Simulation summary

Calculations on the reaction S-H* + ZnEt2 → S-ZnEt* + C2H6 (first ligand exchange) on 2×1-reconstructed Ge(100) with SH and H sharing each dimer and no alternation of the SH side along the row (1.28 nm² cell) with r²SCAN+rVV10 yield a TS distance between the H and C atoms that become bonded of 1.57 Å, a TS distance between the Zn and S atoms that become bonded of 2.83 Å, a TS bond length of the S–H bond that is cleaved of 1.60 Å, a TS bond length of the Zn–C bond that is cleaved of 2.08 Å and a lower bound on the imaginary frequency of the transition state of 920 1/cm.

Calculations on the gas-phase ligand exchange Mo(CH2CHCH2)Cp(CO)2 + SiH2I2 → MoCpI(CO)2 + SiH2ICH2CHCH2 with ωB97X-D3(BJ) yield a length of the newly formed Mo–I bond in the first product of 2.61 Å, a Mo–I Mayer bond order in the first product (new bond) of 1.13, a Hirshfeld atomic charge of molybdenum in product 1 of 0.35 e, a new Si–C bond length in the second product of 1.87 Å, a MBO of the newly formed Si–C bond in product 2 of 1.06 and a Hirshfeld charge at the Si center of the second product of 0.29 e.

Calculations on a Hf atom (bonded to 3 N and 5 C) of intact adsorbed HfCp(NMe2)3 on InP(110) (clean surface) (coverage 0.68 per nm²) with PBEsol ΔSCF on r²SCAN+rVV10 geometries (remark: its lab check passed, but had no case like this; its calibration, in a metal, may not carry over; less sure for a transition metal in a compound) yield an E<sub>B</sub>(Hf 4f7/2) (adsorbate-free surface E<sub>vac</sub> = 0, calibrated to one experimental line) of 20.82 eV.

With r²SCAN, we obtain for an unsupported 0.87-nm-thick nanosheet with (110) faces, made of Ru<sub>2</sub>Al<sub>3</sub> (space group #139) (4 atomic layers) (remark: this method missed its lab check on elements' work functions) a WF of 4.61 eV.

Calculations on a surface Si atom (bonded to 3 N, and to Br of the adsorbate; 0.2 Å above the adsorbate-free surface's top heavy atom) beside intact adsorbed HBr on bare β-Si3N4(10-10) (coverage 0.76 per nm²) with PBEsol ΔSCF on r²SCAN+rVV10 geometries (remark: its lab check passed, but had no case like this; at best metastable, as a reacted form is lower) yield an E<sub>B</sub>(Si 2p3/2) (adsorbate-free surface E<sub>vac</sub> = 0, calibrated to one experimental line) of 108.12 eV and a Si 2p3/2 core-level shift with respect to the substrate line of 0.85 eV.

Calculations on a beryllium–oxygen defect pair (Be<sub>C</sub>–O<sub>C</sub>) in C (carbon) (space group #227) (charge +1, spin 1/2, about Cs symmetry, nucleus: C with 4 C at 1.53 to 1.55 Å, 2.42 Å from the atom with the most spin) with r²SCAN on HSE06 geometries (remark: in a test radical the isotropic part was over 25% off the all-electron value) yield an isotropic HFCC for ¹³C of 16.1 MHz and an axial component b of the carbon-13 hyperfine tensor (A∥ = a + 2b) of 4.76 MHz.

With binary-encounter-Bethe (BEB) theory on G0W0 levels//ωB97X-D3(BJ), we obtain for gaseous SeMe(NEt2) (name: (diethylamido)(methyl)selenium) (remark: not checked against measurements) an electron ionization (EI) cross-section peak energy of 69 eV.

Calculations on interstitial Sn in RhSi (space group Pnma) with r²SCAN (remark: not checked against measurements; it pushes an atom of Si off its site) yield an E<sub>sol</sub>(Sn) vs. bulk Sn of 3.25 eV.